First-principles data

[r²SCAN] CaAg₂Al₃ (No. 191): volume = 19 Å³/atom